- Si(100)-(2×1), with one Br on each dimer atom, etch step (*Si)2(*SiBr)SiBr + Br(g) → (*Si)(*SiBr)SiBr2 + *Si• (Br• breaking the Si-Si back bond), 1.18 nm² cell: r2SCAN+rVV10 (remark: not checked against measurements; without the halogen atom's spin-orbit coupling) initial-state adsorption energy E_ads (negative values indicate binding) -0.37 eV
- amorphous SiO2 with 4.1 OH per nm², etch step (*O)3Si(OH) + HF(g) → (*O)3SiF + H2O(g) (HF replacing OH, with a neighbouring group of the surface as the proton's relay), at a site where one Si atom starts bonded to O at 1.60, O at 1.63, O at 1.64, O at 1.64 Å, 1.45 nm² cell: ωB97M-V//r2SCAN+rVV10 with a CCSD(T) cluster correction (remark: not checked against measurements; one patch of a glass that a learned potential made; one site of one small amorphous model; the surface is metastable, as it has a lower form) initial-state adsorption energy E_ads (negative values indicate binding) -0.53 eV, net reaction energy including product desorption, relative to the separated reactants -0.32 eV, reaction energy before product desorption, relative to the separated reactants -0.53 eV, desorption energy of the volatile product 0.22 eV